Simulation summary

Q: What does r²SCAN give for neutral tin on the copper site (Sn_Cu) in Sn₂InCu (space group P4/mmm) (32-atom host supercell, chemical potentials taken from the elemental phases)?
A: The formation energy is 1.0 eV.

Task: estimate the r²SCAN result for the (010) surface of PbTe₂ (space group Pnnm) (slab thickness = 11.8 Å).
Answer: conduction band minimum below the vacuum level 4.1 eV

Q: What does GGA-PBEsol give for a neutral arsenic vacancy (V_As) in Yb₄As₃ (space group I-43d) (simulation box of 28 atoms)?
A: The electronic density of states near the Fermi level (within about 0.4 eV) is 0.355 states/eV per atom.

Task: estimate the r²SCAN result for a substitutional hydrogen impurity at the oxygen site (H_O) (3-fold site) in magnesium orthovanadate (space group R-3m) (site fraction 1/32).
Answer: total magnetic moment per cell 1 μ_B and largest on-site spin moment 0.759 μ_B

Q: What does v2-sregTM give for V substituting for Nb (4-fold site) in Nb5Si3 (space group Fmmm) (1 in 20)?
A: The electronic density of states near the Fermi level (within about 0.4 eV) is 0.437 states/eV per atom.

Q: What does SevenNet-0 (machine-learned potential) give for a substitutional silicon impurity at the carbon site (Si_C) in Nb₂TiC₂ (space group C2/c) (site fraction 1/12)?
A: The energy of substitution is 2.4 eV.

Task: estimate the HSE result for the (100) surface of LaRh2P2 (space group I4/mmm) (4.1 Å film) (remark: doubtful: it includes the strain energy of another functional's geometry).
Answer: E_surf 1.6 J/m²

Task: estimate the HSE result for a (010) thin film of Ga₃PtRu₂ (~13 Å slab cut parallel to {110} of the cubic parent structure, with Ir occupying the outermost Ru sites).
Answer: computed electronic band gap 0.0 eV

Task: estimate the r²SCAN result for the (11-20) surface of PdCo₅ (space group P-3m1) (slab thickness = 7.6 Å).
Answer: E_vac − E_F 4.4 eV

Q: What does HSE give for Sr3MgY3S8 (space group R-3m)?
A: The electronic density of states near the Fermi level (within about 0.4 eV) is 0.183 states/eV per atom.

Q: What does r²SCAN give for CuZr₂P (space group Amm2)?
A: The electronic density of states near the Fermi level (within about 0.4 eV) is 0.575 states/eV per atom.

Task: estimate the HSE result for the (010) surface of GaInPAs (space group Pmm2) (slab thickness = 6.1 Å).
Answer: conduction band minimum below the vacuum level 4.6 eV

Q: What does GGA-PBEsol give for a (001) thin film of Ni₄Pt₅ (~8 Å slab cut parallel to {210} of the cubic parent structure, with Ir occupying the outermost Ni sites)?
A: The E_vac − E_F is 5.3 eV.

Task: estimate the r²SCAN result for CuSnAsS4 (space group Imma).
Answer: computed width of the largest electronic gap close to E_F 0.294 eV and computed HOMO-LUMO gap 0.294 eV

Q: What does HSE03 give for L12 Pd₃Fe (space group Pm-3m)?
A: The total magnetic moment per atom is 1.1 μB/atom.
Experimentally, it has a saturation moment per atom of 0.975 μB (Cu3Au type (L1_2)).

Q: What does GGA-PBEsol give for Zn₂ZrMg (space group P4/mmm)?
A: The electronic density of states near the Fermi level (within about 0.2 eV) is 0.518 states/eV per atom, the average Fermi velocity is 5.122 10⁵ m/s, the shear modulus (VRH average) is 40.87 GPa, the Hill-averaged Young's modulus is 104.9 GPa, the c11 is 110.1 GPa and the c12 is 67.16 GPa.

Task: estimate the GGA-PBEsol result for a substitutional tungsten impurity at the titanium site (W_Ti) (site 2 of 2) in Ti₃NTe (space group Cmcm) (site fraction 1/18).
Answer: energy of substitution 2.2 eV

Q: What does r²SCAN give for the (001) surface of W₂Ti₂C₃ (space group C2/m) (slab thickness = 15.4 Å)?
A: The E_vac − E_F is 4.0 eV.

Q: What does rVV10 give for a substitutional cadmium impurity at the mercury site (Cd_Hg) in HgGeSe (space group P3m1) (site fraction 1/9) (remark: doubtful: it includes the strain energy of another functional's geometry)?
A: The energy of substitution is 0.0 eV.

Task: estimate the GGA-PBEsol result for a substitutional hafnium impurity at the lanthanum site (Hf_La) in double perovskite lanthanum zinc titanate (site fraction 1/8).
Answer: total magnetic moment per cell 1 μ_B and largest on-site spin moment 0.200 μ_B

Task: estimate the PBEsol+DMFT result for Pt substituting for Co in CoAl11 (space group P-3m1) (1 in 4).
Answer: largest long-lived d-shell local moment in the paramagnetic state 0.440 μ_B and largest instantaneous d-shell magnetic moment 1.398 μ_B

Q: What does r²SCAN give for a substitutional tin impurity at the zinc site (Sn_Zn) (5-fold site) in Al₂Zn₂Ca (space group P4/nmm) (12.5% Sn-doped)?
A: The electronic density of states near the Fermi level (within about 0.4 eV) is 0.275 states/eV per atom.

Q: What does HSE give for NbWCo4 (space group F-43m)?
A: The computed electronic band gap is 0.0 eV.

Q: What does HSE give for ordered Sn₀.₁₂₅Ge₀.₇₅Si₀.₁₂₅ (space group Pm)?
A: The computed width of the largest electronic gap close to E_F is 0.214 eV and the computed HOMO-LUMO gap is 0.214 eV.